First-principles data

We ran r²SCAN molecular dynamics on the recoil ejection of TiO from the surface of initially clean TiN(100) with 1.4 O atoms added per nm² (one run with TiO recoiling as a unit at an initial 7.891 eV along the outward normal, bound to the surface by 5 Ti–N bonds, its Ti starting 1.66 Å below the uppermost atom, 0.71 nm² supercell at 0 K) and found that its maximum magnitude of the restoring force acting on the outgoing TiO is 4.56 eV/Å, its upward displacement of the TiO at maximum restoring force is 0.940 Å, its emission angle θ with respect to the surface normal as the TiO comes clear is 0 deg, its in-plane translational energy of TiO on leaving the surface is 0.00 eV, its rovibrational kinetic energy of TiO as it clears the surface is 0.00 eV and its E_kin of the slab at the instant the ejected TiO clears the surface is 0.40 eV.